Computed values

crystal	case	functional	remark	result
Si(111), with one H on each top Si atom	etch step (*Si)3SiBr + H2O(g) → (*Si)2SiBr(OH) + *SiH (H2O breaking the Si-Si back bond), 1.15 nm² cell	HSE06-D3(BJ)//r²SCAN+rVV10	not checked against measurements	adsorption energy before reaction (negative if bound) -0.17 eV; reaction energy (from the separated reactants to the product) 0.31 eV
AlN(101̄0) passivated with one NH₂ group per top-layer Al and one H atom per top-layer N	reaction N-AlH2(NEtMe2)* + NH3 → N-AlH(NH2)(NEtMe2)* + H2 (co-reactant's ligand exchange; following N-H* + AlH3(NEtMe2) → N-AlH2(NEtMe2)* + H2; the grafted Al is bonded to one N and two NH2 of the surface), 0.93 nm² cell	RPBE//r²SCAN+rVV10	not checked against measurements; a ligand had already left the adsorbed group, unlike in the equation; the reference surface relaxed to a lower form; the starting fragment isn't quite the equation's	adsorption energy before reaction (negative if bound) 0.34 eV; reaction energy (from the separated reactants to the separated products) -0.33 eV; reaction energy (from the separated reactants to the separated products, at the best site found) -0.26 eV; reaction energy (from the separated reactants to the adsorbed products, before desorption) -0.28 eV; desorption energy of the gaseous product -0.05 eV